Relaxed structures from a DFT study of F on O's site in Zn2SnO4 (P4122)

They can include metastable forms and reference structures, such as a clean host or a free molecule. Learned potentials proposed many of the starting structures, and made any amorphous part.

A periodic cell (FO63Sn16Zn32, net moment 1 μB), relaxed in HSE06 with forces of up to 0.19 eV/Å left:
112
Lattice="6.133 6.133 -8.6148 6.133 -6.133 -8.6148 -6.133 6.133 -8.6148" pbc="T T T"
Zn 4.754 6.129 -23.705
O 4.551 3.201 -21.63
O 4.554 6.045 -21.603
Zn 6.138 4.748 -21.532
O 7.715 3.204 -21.447
Zn 4.343 7.684 -20.629
O 2.94 4.547 -19.479
Sn 7.569 3.051 -19.388
O 6.232 4.582 -19.428
O 2.929 1.583 -19.291
O 6.196 1.571 -19.334
O 9.059 1.577 -19.292
O 2.918 7.716 -19.298
Zn 4.589 4.578 -18.311
O 1.573 0.071 -17.282
O 7.705 0.062 -17.291
O 1.586 2.929 -17.319
O 7.717 2.925 -17.326
O 1.589 6.204 -17.286
O 1.599 9.059 -17.324
O 4.559 0.066 -17.18
O 10.696 0.076 -17.172
Zn 0.006 1.384 -17.229
Sn 3.067 1.436 -17.231
Zn 6.129 1.379 -17.23
Sn 9.198 1.433 -17.23
O 4.598 6.226 -17.199
Zn 0.012 7.507 -17.228
Sn 3.082 7.57 -17.234
O 4.547 2.93 -17.139
Zn 1.556 4.577 -16.158
Zn 7.682 4.56 -16.151
Zn 1.551 10.711 -16.16
O 3.202 1.586 -15.168
O 9.336 1.587 -15.167
O 3.208 7.713 -15.172
Zn 4.746 0.001 -15.078
O -0.074 1.576 -15.119
O 6.056 1.572 -15.133
Sn -1.438 3.073 -15.095
Sn 4.694 3.067 -15.079
Zn -1.377 6.131 -15.07
Zn 4.732 6.128 -15.06
O -0.073 7.704 -15.136
Sn -1.432 9.203 -15.073
O 3.199 -1.586 -14.99
O -0.068 4.56 -15.025
O 3.204 4.554 -14.987
O 6.057 4.565 -15.026
O -0.069 10.695 -15.022
Zn 1.555 1.548 -13.997
Zn 7.673 1.553 -14.011
Zn 1.552 7.686 -14.003
O 4.545 -2.928 -13.008
O 4.556 -0.072 -12.973
O -1.588 3.205 -13.027
O 4.544 3.206 -13.015
O -1.569 6.054 -12.972
O 4.561 6.065 -12.969
Sn 9.191 -1.459 -12.928
Sn 3.07 -1.446 -12.934
Zn 6.132 -1.38 -12.918
O 7.717 -0.068 -12.872
Zn 0.001 4.743 -12.926
Sn 3.074 4.704 -12.931
Zn 6.133 4.754 -12.923
O 1.57 6.056 -12.869
O 7.714 -2.931 -12.825
O 1.578 -0.066 -12.835
O 1.59 3.195 -12.802
O 7.727 3.196 -12.829
Zn 4.586 1.556 -11.86
Zn -1.562 7.684 -11.848
O 2.951 -1.609 -10.863
O -3.195 4.536 -10.864
O 2.965 4.573 -10.857
Sn 7.577 -3.065 -10.762
O 6.213 -1.57 -10.821
Zn 7.511 -0.001 -10.769
F 0.017 1.608 -10.834
Sn 1.518 3.13 -10.756
Sn 7.561 3.074 -10.766
O 0.082 4.525 -10.814
O 6.209 4.569 -10.822
Zn 1.376 6.148 -10.777
O 6.208 -4.556 -10.714
Zn 1.512 -0.085 -10.741
O 2.879 1.568 -10.682
O 6.195 1.577 -10.712
Zn 4.599 -1.566 -9.691
Zn -1.558 4.571 -9.684
Zn 4.608 4.592 -9.678
O 1.557 0.079 -8.688
O 1.532 2.891 -8.724
O 4.557 0.069 -8.569
Sn 3.074 1.433 -8.608
O 4.549 -3.207 -8.53
Zn 0.033 1.371 -8.459
O -1.544 2.905 -8.523
O 4.529 2.929 -8.526
Zn 1.543 4.586 -7.53
O 3.198 1.584 -6.556
O -0.078 1.571 -6.45
O 3.201 -1.579 -6.377
Sn -1.446 3.071 -6.447
O 3.195 4.536 -6.376
O -0.076 4.559 -6.406
Zn 1.568 1.555 -5.354
Sn 3.062 -1.434 -4.311
O 1.574 -0.074 -4.249
Zn -1.549 1.558 -3.224
Zn 1.389 0.006 -2.151

A periodic cell (FO63Sn16Zn32, charge -1), relaxed in HSE06 with forces of up to 0.11 eV/Å left:
112
Lattice="6.133 6.133 -8.6148 6.133 -6.133 -8.6148 -6.133 6.133 -8.6148" pbc="T T T"
Zn 4.749 6.119 -23.727
O 6.074 4.563 -23.635
O 4.537 6.039 -21.661
O 4.554 3.196 -21.631
O 7.731 3.218 -21.453
Zn 6.134 4.767 -21.52
Zn 4.348 7.667 -20.614
O 2.95 4.559 -19.488
Sn 7.594 3.056 -19.396
O 6.248 4.542 -19.444
O 2.935 1.592 -19.294
O 6.215 1.582 -19.333
O 9.074 1.577 -19.29
O 2.879 7.722 -19.289
Zn 4.626 4.636 -18.312
O 1.577 0.088 -17.285
O 7.705 0.077 -17.266
O 1.59 2.944 -17.325
O 7.728 2.933 -17.332
O 1.586 6.21 -17.272
O 1.606 9.075 -17.317
O 4.553 0.085 -17.177
O 10.685 0.07 -17.198
Zn 6.132 1.391 -17.245
Sn 9.197 1.443 -17.23
Sn 3.072 1.46 -17.233
Zn 0.008 7.51 -17.223
Sn 3.085 7.576 -17.231
O 4.554 2.949 -17.148
O 4.553 6.198 -17.094
Zn 1.569 4.588 -16.133
O 3.208 1.594 -15.18
O 9.331 1.594 -15.176
O 3.203 7.751 -15.171
Zn 4.75 0.012 -15.086
O -0.084 1.573 -15.146
O 6.061 1.583 -15.14
Sn -1.444 3.076 -15.094
Sn 4.694 3.08 -15.087
Zn -1.394 6.145 -15.077
O -0.055 7.711 -15.126
Sn -1.425 9.197 -15.076
O 3.202 -1.572 -14.988
O 6.057 -1.563 -15.024
O -0.089 4.573 -15.045
O 3.229 4.57 -14.993
O 6.077 4.56 -15.02
Zn 4.732 6.133 -15.044
Zn 1.551 1.59 -14.009
Zn 7.675 1.559 -14.013
Zn 1.567 7.706 -14.002
O 4.547 -2.923 -13.017
O 4.572 -0.076 -12.998
O -1.609 3.192 -13.032
O 4.566 3.201 -13.027
O 1.576 3.282 -12.986
O -1.592 6.064 -12.991
O 4.561 6.056 -12.955
Sn 9.193 -1.466 -12.941
Sn 3.069 -1.428 -12.93
Zn 6.134 -1.381 -12.927
O 7.717 -0.073 -12.882
O 1.574 -0.048 -12.865
Sn 3.063 4.687 -12.92
Zn 6.128 4.741 -12.923
Zn 0.021 4.792 -12.943
O 1.599 6.098 -12.882
O 7.717 -2.935 -12.827
O 7.717 3.195 -12.822
Zn 4.596 1.547 -11.848
Zn -1.537 7.679 -11.846
O 2.953 -1.604 -10.873
O 2.885 4.504 -10.876
O -3.219 4.553 -10.867
O 0.005 4.688 -10.87
Sn 7.59 -3.053 -10.764
O 6.218 -1.563 -10.822
Zn 1.475 0.014 -10.76
Zn 7.524 0.009 -10.769
Sn 1.296 3 -10.817
Sn 7.553 3.082 -10.755
O 6.188 4.572 -10.814
Zn 1.395 6.116 -10.765
O 6.215 -4.545 -10.721
F -0.494 0.951 -10.653
O 3.056 1.451 -10.653
O 6.215 1.573 -10.709
Zn 4.585 -1.53 -9.69
Zn -1.552 4.601 -9.711
Zn 4.522 4.561 -9.717
O 1.571 0.08 -8.674
Zn 6.129 -4.747 -8.625
Sn 3.086 1.462 -8.628
O 1.599 2.891 -8.584
O 4.547 -3.199 -8.535
O 4.573 0.066 -8.533
Zn 0.044 1.399 -8.521
O -1.556 2.925 -8.535
O 4.582 2.939 -8.515
Zn 1.552 -1.553 -7.552
Zn -4.577 4.587 -7.543
Zn 1.56 4.559 -7.545
O -0.087 1.574 -6.458
O 3.232 1.57 -6.546
Sn -1.443 3.081 -6.462
O 3.189 -1.592 -6.372
O 3.21 4.533 -6.376
Zn 1.578 1.554 -5.394
Sn 3.056 -1.441 -4.314
O 1.568 -0.072 -4.258
Zn -1.549 1.56 -3.236
Zn 1.381 0.006 -2.158

A periodic cell (FO63Sn16Zn32, charge +1), relaxed in DD-RSH-CAM:
112
Lattice="6.133 6.133 -8.6148 6.133 -6.133 -8.6148 -6.133 6.133 -8.6148" pbc="T T T"
Zn 4.741 6.129 -23.706
O 4.54 3.2 -21.646
O 4.547 6.03 -21.599
Zn 6.138 4.734 -21.534
O 7.723 3.202 -21.434
Zn 4.356 7.677 -20.622
O 2.941 4.538 -19.493
Sn 7.582 3.053 -19.388
O 6.25 4.575 -19.426
O 2.931 1.591 -19.278
O 6.217 1.577 -19.338
O 9.059 1.587 -19.281
O 2.924 7.724 -19.287
Zn 4.594 4.585 -18.31
O 1.582 0.09 -17.278
O 7.711 0.081 -17.287
O 1.596 2.93 -17.331
O 7.725 2.928 -17.338
O 1.595 6.224 -17.284
O 1.608 9.06 -17.339
O 4.554 0.086 -17.182
O 10.69 0.096 -17.175
Zn 0.007 1.399 -17.229
Zn 6.129 1.394 -17.23
Sn 9.197 1.447 -17.23
Sn 3.069 1.45 -17.228
O 4.591 6.246 -17.2
Zn 0.009 7.52 -17.229
Sn 3.08 7.583 -17.232
O 4.54 2.933 -17.129
Zn 1.548 4.583 -16.159
Zn 1.546 10.718 -16.159
Zn 7.676 4.566 -16.149
O 3.2 1.593 -15.177
O 9.334 1.595 -15.181
O 3.207 7.721 -15.182
Zn 4.732 0.001 -15.079
O -0.093 1.581 -15.115
O 6.037 1.578 -15.13
Sn -1.452 3.07 -15.094
Sn 4.679 3.065 -15.082
Zn -1.393 6.13 -15.072
Zn 4.72 6.128 -15.059
O -0.095 7.71 -15.135
Sn -1.453 9.197 -15.08
O 3.198 -1.596 -14.973
O 3.203 4.545 -14.975
O -0.09 4.552 -15.026
O 6.037 4.557 -15.029
O -0.093 10.684 -15.028
Zn 1.549 1.542 -13.998
Zn 7.666 1.546 -14.014
Zn 1.543 7.679 -14.004
O 4.534 -2.928 -13.023
O 4.549 -0.092 -12.97
O -1.599 3.2 -13.037
O 4.535 3.204 -13.028
O -1.576 6.033 -12.969
O 4.556 6.046 -12.968
Sn 3.066 -1.456 -12.929
Sn 9.191 -1.469 -12.929
Zn 6.133 -1.394 -12.918
O 7.723 -0.086 -12.874
Zn 0.002 4.73 -12.926
Sn 3.075 4.693 -12.935
Zn 6.134 4.741 -12.923
O 1.577 6.035 -12.87
O 7.722 -2.932 -12.812
O 1.583 -0.084 -12.838
O 1.602 3.195 -12.787
O 7.735 3.192 -12.817
Zn 4.597 1.548 -11.864
Zn -1.556 7.677 -11.848
O 2.949 -1.611 -10.872
O -3.192 4.528 -10.875
O 2.969 4.564 -10.871
Sn 7.59 -3.066 -10.761
O 6.232 -1.577 -10.818
Zn 7.524 -0.003 -10.769
F 0.056 1.62 -10.826
Sn 1.532 3.129 -10.754
Sn 7.577 3.073 -10.768
O 0.105 4.518 -10.81
O 6.23 4.561 -10.819
Zn 1.391 6.152 -10.777
O 6.227 -4.55 -10.717
Zn 1.525 -0.086 -10.743
O 2.879 1.579 -10.666
O 6.217 1.584 -10.717
Zn 4.606 -1.562 -9.691
Zn -1.55 4.58 -9.683
Zn 4.618 4.603 -9.679
O 1.563 0.101 -8.687
O 1.543 2.892 -8.738
O 4.549 0.087 -8.575
Sn 3.074 1.445 -8.602
O 4.54 -3.207 -8.518
Zn 0.031 1.387 -8.457
O -1.556 2.907 -8.512
O 4.518 2.934 -8.519
Zn 1.536 4.597 -7.526
O 3.191 1.59 -6.566
O -0.096 1.577 -6.455
Sn -1.46 3.068 -6.452
O 3.201 -1.59 -6.361
O 3.194 4.528 -6.364
O -0.097 4.55 -6.409
Zn 1.556 1.548 -5.351
Sn 3.06 -1.447 -4.31
O 1.579 -0.093 -4.251
Zn -1.541 1.551 -3.225
Zn 1.402 0.006 -2.15

A periodic cell (FO63Sn16Zn32, charge -1), relaxed in DD-RSH-CAM with forces of up to 0.16 eV/Å left:
112
Lattice="6.133 6.133 -8.6148 6.133 -6.133 -8.6148 -6.133 6.133 -8.6148" pbc="T T T"
Zn 4.739 6.12 -23.723
O 4.53 6.022 -21.658
O 4.545 3.196 -21.643
Zn 6.135 4.755 -21.523
O 7.741 3.22 -21.441
Zn 4.372 7.652 -20.593
O 2.948 4.552 -19.498
Sn 7.603 3.057 -19.395
O 6.263 4.531 -19.447
O 2.935 1.599 -19.284
O 6.232 1.59 -19.334
O 9.075 1.585 -19.281
O 2.881 7.727 -19.277
Zn 4.633 4.646 -18.314
O 1.585 0.106 -17.284
O 7.713 0.094 -17.267
O 1.597 2.943 -17.336
O 7.737 2.933 -17.343
O 1.588 6.228 -17.27
O 1.611 9.075 -17.329
O 4.547 0.104 -17.179
O 10.679 0.087 -17.198
Zn 6.133 1.401 -17.245
Sn 3.072 1.471 -17.234
Sn 9.197 1.451 -17.23
Zn 0.004 7.522 -17.223
Sn 3.078 7.585 -17.228
O 4.549 2.949 -17.138
O 4.538 6.215 -17.091
Zn 1.561 4.594 -16.133
O 3.209 1.604 -15.192
O 9.331 1.599 -15.187
O 3.202 7.76 -15.18
Zn 4.74 0.012 -15.086
O -0.1 1.58 -15.143
O 6.046 1.589 -15.138
Sn -1.453 3.073 -15.09
Sn 4.688 3.08 -15.088
Zn -1.404 6.145 -15.077
O -0.072 7.719 -15.124
Sn -1.435 9.197 -15.077
O 3.202 -1.578 -14.979
O -0.107 4.565 -15.044
O 3.232 4.567 -14.987
O 6.063 4.553 -15.022
Zn 4.726 6.133 -15.049
O -0.078 10.688 -15.024
Zn 1.547 1.59 -14.007
Zn 7.67 1.552 -14.012
Zn 1.561 7.706 -14.003
O 4.54 -2.922 -13.028
O 4.564 -0.092 -12.997
O -1.621 3.187 -13.04
O 4.557 3.205 -13.039
O 1.586 3.29 -12.981
O -1.598 6.045 -12.99
O 4.556 6.042 -12.958
Sn 9.192 -1.474 -12.94
Sn 3.07 -1.436 -12.931
Zn 6.133 -1.391 -12.928
O 1.58 -0.065 -12.869
O 7.723 -0.091 -12.883
Sn 3.064 4.685 -12.927
Zn 6.128 4.73 -12.924
Zn 0.023 4.785 -12.945
O 1.609 6.088 -12.887
O 7.723 -2.935 -12.816
O 7.723 3.196 -12.811
Zn 4.601 1.54 -11.845
Zn -1.53 7.673 -11.847
O 2.951 -1.608 -10.883
O -3.218 4.544 -10.879
O 2.885 4.498 -10.889
O 0.025 4.692 -10.87
Sn 7.596 -3.054 -10.764
O 6.232 -1.571 -10.821
Zn 1.475 0.013 -10.761
Zn 7.533 0.008 -10.767
Sn 1.313 3.015 -10.815
Sn 7.563 3.08 -10.757
O 6.206 4.564 -10.814
Zn 1.405 6.125 -10.771
O 6.231 -4.54 -10.721
O 6.232 1.579 -10.71
F -0.492 0.914 -10.64
O 3.064 1.452 -10.639
Zn 4.589 -1.525 -9.688
Zn -1.544 4.611 -9.713
Zn 4.532 4.566 -9.715
O 1.576 0.095 -8.672
Zn 6.129 -4.736 -8.622
Sn 3.084 1.468 -8.627
O 1.612 2.893 -8.591
O 4.539 -3.201 -8.522
O 4.565 0.081 -8.53
Zn 0.037 1.405 -8.531
O -1.568 2.925 -8.525
O 4.573 2.938 -8.505
Zn 1.548 -1.548 -7.551
Zn -4.584 4.593 -7.544
Zn 1.555 4.563 -7.543
O 3.232 1.575 -6.556
O -0.102 1.583 -6.466
Sn -1.451 3.083 -6.463
O 3.19 -1.601 -6.362
O 3.21 4.526 -6.364
O -0.093 4.564 -6.411
Zn 1.569 1.547 -5.395
Sn 3.057 -1.453 -4.314
O 1.575 -0.09 -4.26
Zn -1.542 1.555 -3.237
Zn 1.393 0.005 -2.158

A periodic cell (FO63Sn16Zn32, net moment 1 μB), relaxed in DD-RSH-CAM with forces of up to 0.21 eV/Å left:
112
Lattice="6.133 6.133 -8.6148 6.133 -6.133 -8.6148 -6.133 6.133 -8.6148" pbc="T T T"
Zn 4.741 6.129 -23.704
O 4.541 3.2 -21.641
O 4.546 6.032 -21.601
Zn 6.136 4.737 -21.533
O 7.722 3.204 -21.435
Zn 4.363 7.678 -20.618
O 2.94 4.538 -19.49
Sn 7.583 3.051 -19.387
O 6.25 4.571 -19.427
O 2.93 1.591 -19.281
O 6.216 1.577 -19.336
O 9.061 1.587 -19.28
O 2.922 7.723 -19.291
Zn 4.595 4.585 -18.31
O 1.578 0.088 -17.28
O 7.71 0.081 -17.288
O 1.594 2.93 -17.331
O 7.726 2.925 -17.336
O 1.594 6.222 -17.284
O 1.607 9.06 -17.336
O 4.554 0.085 -17.181
O 10.692 0.093 -17.173
Zn 0.005 1.397 -17.229
Sn 3.065 1.446 -17.232
Zn 6.129 1.392 -17.231
Sn 9.199 1.443 -17.23
O 4.591 6.242 -17.196
Zn 0.011 7.52 -17.229
Sn 3.081 7.58 -17.236
O 4.538 2.931 -17.127
Zn 1.55 4.583 -16.158
Zn 7.675 4.566 -16.15
Zn 1.546 10.717 -16.159
O 3.201 1.594 -15.18
O 9.334 1.595 -15.177
O 3.208 7.721 -15.184
Zn 4.733 0 -15.078
O -0.092 1.581 -15.118
O 6.036 1.578 -15.133
Sn -1.45 3.072 -15.093
Sn 4.682 3.067 -15.079
Zn -1.39 6.13 -15.071
Zn 4.72 6.128 -15.058
O -0.092 7.71 -15.135
Sn -1.445 9.202 -15.074
O 3.198 -1.595 -14.976
O 3.203 4.547 -14.974
O -0.087 4.553 -15.027
O 6.039 4.559 -15.027
O -0.088 10.688 -15.025
Zn 1.549 1.542 -13.999
Zn 7.665 1.547 -14.013
Zn 1.546 7.68 -14.003
O 4.537 -2.928 -13.019
O 4.552 -0.09 -12.972
O -1.599 3.2 -13.037
O 4.536 3.206 -13.026
O -1.575 6.037 -12.971
O 4.557 6.047 -12.967
Sn 3.071 -1.457 -12.932
Sn 9.192 -1.468 -12.928
Zn 6.134 -1.393 -12.918
O 7.723 -0.084 -12.873
Zn -0.001 4.729 -12.927
Sn 3.076 4.695 -12.931
Zn 6.134 4.741 -12.922
O 1.574 6.037 -12.87
O 7.724 -2.932 -12.815
O 1.585 -0.085 -12.839
O 1.6 3.196 -12.791
O 7.736 3.193 -12.819
Zn 4.592 1.549 -11.861
Zn -1.555 7.677 -11.847
O 2.95 -1.613 -10.873
O -3.194 4.529 -10.875
O 2.966 4.565 -10.868
Sn 7.588 -3.066 -10.764
O 6.232 -1.575 -10.818
Zn 7.524 -0.001 -10.769
F 0.05 1.619 -10.829
Sn 1.531 3.133 -10.758
Sn 7.574 3.072 -10.766
O 0.103 4.521 -10.813
O 6.228 4.561 -10.819
Zn 1.391 6.15 -10.777
O 6.226 -4.55 -10.716
Zn 1.521 -0.088 -10.744
O 2.874 1.576 -10.672
O 6.214 1.583 -10.715
Zn 4.605 -1.56 -9.692
Zn -1.551 4.578 -9.685
Zn 4.614 4.598 -9.678
O 1.559 0.097 -8.69
O 1.538 2.892 -8.739
O 4.55 0.087 -8.572
Sn 3.07 1.442 -8.61
O 4.541 -3.205 -8.518
Zn 0.029 1.385 -8.459
O -1.555 2.908 -8.509
O 4.518 2.929 -8.516
Zn 1.537 4.593 -7.529
O 3.195 1.592 -6.57
O -0.096 1.576 -6.453
O 3.2 -1.589 -6.364
Sn -1.456 3.071 -6.445
O 3.194 4.528 -6.364
O -0.094 4.553 -6.407
Zn 1.559 1.548 -5.355
Sn 3.063 -1.444 -4.311
O 1.58 -0.092 -4.251
Zn -1.542 1.551 -3.224
Zn 1.401 0.006 -2.151
